When a Ni dopant on a Pd site in a sheet of FePd2O6 (1-in-8 replacement) is calculated with DFT-PBEsol, the D(E) averaged from about 0.4 eV below to about 0.4 eV above EF is 0.395 states/eV per atom, the spin polarization ratio near the Fermi energy is -97.21 %, the total spin moment per cell is 8 μ_B and the maximum local spin moment is 1.680 μ_B.
When Fe4IrAl5 in P4/mmm is calculated with DFT-PBEsol, the cell length a is 2.882 Å, the cell parameter along the c axis is 14.31 Å, the density is 7.689 g/cm³, the mean distance to the closest neighbouring atom is 2.478 Å and the shortest interatomic distance is 2.462 Å.
When BaSe2S in P-421m is calculated with DFT-PBEsol, the incompressibility is 36 GPa.
We ran DFT-HSE06 on a neutral vacant Na site in NaAg3HfS4 in P-43m (supercell of 36 atoms) and found that its calculated largest Eg near the Fermi energy is 2.471 eV and its calculated energy gap between occupied and unoccupied states is 0.000 eV.
When a (110)-oriented MgScNiCu surface in F-43m (film 6.6 angstroms in thickness) is calculated with DFT-PBEsol, the D(E) averaged from about 0.2 eV below to about 0.2 eV above EF is 0.751 states/eV per atom.
When a S dopant on a Sb site in In2Al2As3Sb in P3m1 (1-in-4 replacement) is calculated with N12, the calculated largest Eg near the Fermi energy is 0.265 eV and the calculated energy gap between occupied and unoccupied states is 0.000 eV.
When a neutral vacant Sc site in Sc2IrCrO8 in Cmmm (supercell of 24 atoms) is calculated with DFT-r2SCAN, the maximum local spin moment is 1.300 μ_B.
We ran DFT-r2SCAN on Ba substituting for Sr in SrSnO3 in Imma (12.5% Ba) and found that its strong-absorption edge at α = 10 × 10⁴ cm⁻¹ is 4.045 eV, its power reflection coefficient at 589 nm is 11.71 %, its real part of the complex refractive index at 589 nm is 2.040, its extinction coefficient at 589 nm is 0.000, its real part of the complex refractive index at 193 nm is 2.331 and its extinction coefficient at 193 nm is 0.296.
When O substituting for N (site 1 of 3) in Zr6N5 in C2/m (1 in 15) is calculated with DFT-r2SCAN, the substitutional energy is -1.24 eV.
When a (110)-oriented RuIr5 surface in P4/mmm (film 7.6 angstroms in thickness) is calculated with mBEEF, the work function is 5.65 eV.
We ran DFT-HSE06 on neutral interstitial O in hafnium germanate in P2_12_12 (supercell of 24 atoms) and found that its calculated largest Eg near the Fermi energy is 4.752 eV and its calculated energy gap between occupied and unoccupied states is 4.752 eV.
We ran DFT-PBEsol on CsNaLaRuO6 in F-43m and found that its D(E) averaged from about 0.4 eV below to about 0.4 eV above EF is 0.488 states/eV per atom and its Cs2LaRuO6–Na2LaRuO6 mixing energy (Fm-3m endmembers as reference) is 3.862 meV atom⁻¹.
When a (010)-oriented CuHgO2 surface in C2/m (film 4.5 angstroms in thickness) is calculated with DFT-r2SCAN, the magnetic moment is 0.08 μB per atom.
When a (010)-oriented Nb2W2Mo surface in Fmm2 (film 9.0 angstroms in thickness) is calculated with r2SCAN+rVV10, the work function is 4.75 eV.
We ran DFT-r2SCAN on a (010)-oriented Sc4ZrN5 surface in Immm (film 8.9 angstroms in thickness) and found that its specific surface energy is 1.45 J/m2.
We ran PET-OMat-S+D3(BJ) (machine-learned potential) on In3GaSe4 in P3m1 and found that its elastic stiffness constant C44 is 9.37 GPa and its polycrystalline Poisson's ratio ν (Hill average) is 0.265.